We ran RPBE on Al at the Σ3 (111)[1-10] symmetric tilt grain boundary in bcc Mo (one solute atom per 0.69 nm²) (remark: only its sign in r2SCAN was checked against measurements) and found that its Rice-Wang change in the work of separation per solute atom (negative if embrittling) (solute left where the cleavage finds it) is -0.45 eV.
When Ag segregated at the Σ9 (114)[1-10] symmetric tilt grain boundary in fcc Cu (solute concentration at the boundary of 1 atom/1.08 nm²) is calculated with DFT-r2SCAN (remark: only its sign was checked against measurements), the Rice-Wang change in the work of separation per solute atom (negative if embrittling) (solute at its most stable site on either fracture surface) is -0.27 eV and the change in the work of separation per area (solute at its most stable site on either fracture surface) is -0.04 J/m².